Computed values

At the HSE06 ΔSCF on r2SCAN+rVV10 geometries level, a Hf atom (in Cl3Hf; bonded to 3 Cl, and to 2 O of the surface) of the adsorbed product of the step O-H* + HfCl4 → O-HfCl3* + HCl on amorphous HfO$_{2}$ with 6.7 OH groups/nm² (θ = 0.84 nm⁻²) (remark: not checked against measurements; one small patch, and a learned potential made the glass; the product may have lower forms; less sure for a transition metal in a compound) shows a ΔBE(Hf 4f7/2) vs. gas-phase HfCl$_{4}$ (reference Hf bonded to 4 Cl) of -3.05 eV.